DFT results

Task: estimate the r²SCAN+SOC result for monoclinic Ag1 Au2 I1 Se3 Te1 (Cm, no. 8) (under uniaxial strain of +3% in the [001] direction).
Answer: calculated minimum direct energy gap 0.877 eV

Task: estimate the DD-RSH-CAM result for RbCaAs (P4/nmm).
Answer: calculated minimum direct energy gap 2.480 eV

Task: estimate the HSE06 result for tetragonal KCd2GaSe4 (potassium cadmium gallium selenide) (I-4, no. 82).
Answer: calculated minimum direct energy gap 1.579 eV

Task: estimate the evGW0@r²SCAN result for monoclinic SrGaH5 (strontium gallium hydride) (P21, no. 4).
Answer: calculated minimum direct energy gap 5.484 eV

Task: estimate the PBEsol result for orthorhombic BaSrMgAs2 (barium strontium magnesium arsenide) (Cmc21, no. 36) (at p = 1.5 GPa).
Answer: calculated minimum direct energy gap 1.009 eV

Q: What does HSE06 give for Cs2NaRhF6 (Fm-3m) (+3% biaxial strain in the (001) plane)?
A: The calculated minimum direct energy gap is 4.358 eV.

Task: estimate the r2SCAN result for monoclinic ordered Sc0.25Ga0.25Al0.5N (Cm, no. 8) (under uniaxial strain of -2% in the [001] direction).
Answer: calculated minimum direct energy gap 3.925 eV

Task: estimate the r²SCAN+D3(BJ)+SOC result for monoclinic Al7 As1 In1 N5 P2 (Pm, no. 6) (uniaxial ε_[010] = +2%, ε_⊥ = 0).
Answer: calculated minimum direct energy gap 0.216 eV

Q: What does N12-SX give for monoclinic HfSnPt2Se8 (hafnium tin platinum selenide) (P2/m, no. 10) (under uniaxial strain of +1.2% in the [100] direction)?
A: The calculated minimum direct energy gap is 1.408 eV.

Task: estimate the DSH result for tetragonal LiTaN2 (lithium tantalum nitride) (I-42d, no. 122).
Answer: calculated minimum direct energy gap 3.964 eV

Q: What does PBEsol give for monoclinic ordered Zn0.5Hg0.5O (C2/c, no. 15) (-4.5% equibiaxial strain in (001), other strain components zero)?
A: The calculated minimum direct energy gap is 1.174 eV.

Task: estimate the revTPSS result for tetragonal Ca3 N2 O1 Zn1 (P4/mmm, no. 123).
Answer: calculated minimum direct energy gap 1.113 eV